When Cu6GeSn (space group P-6m2, no. 187) is calculated with r²SCAN, the Cu–Cu nearest-neighbor distance is 2.53 Å, the closest Cu–Ge contact distance is 2.64 Å and the closest Cu–Sn contact distance is 2.68 Å.

We ran r²SCAN on HfTiIr (space group Imma) (remark: metallic, and in good metals electrons carry most of the heat) and found that its Pugh's ductility index (B/G) is 2.20, its speed of longitudinal sound waves is 4.80 km/s, its transverse sound velocity is 2.55 km/s, its mean sound speed is 2.85 km/s, its characteristic Debye temperature Θ is 329 K and its κ_min is 0.83 W/(m·K).

We ran r²SCAN on RaWN3 (space group C2/m) and found that its CBM effective mass is 2.80 mₑ.

We ran r²SCAN on CuLa2O6Pt (space group P2_1/c, no. 14) and found that its site-projected magnetic moment of Cu is 0.63 Bohr magnetons and its site-projected magnetic moment of Pt is 0.04 Bohr magnetons.